{"formula": "P on the Ni sublattice at the Σ5 (210)[001] symmetric tilt GB of NiSi2 with the fluorite structure", "case": "most stable site, solute coverage of 1 atom per 1.30 nm²", "xc": "r2SCAN meta-GGA", "remark": "a lower, rearranged form isn't counted", "shortest P-Ni distance from the solute [Å]": 2.28, "shortest P-Si distance from the solute [Å]": 2.31, "Bader charge of the P solute [e]": -0.81, "Voronoi volume of the P solute [Å³]": 14.1}